Calculated properties

When Co3Si2 (#166) is calculated with r²SCAN, the formation enthalpy is -0.3 eV/atom.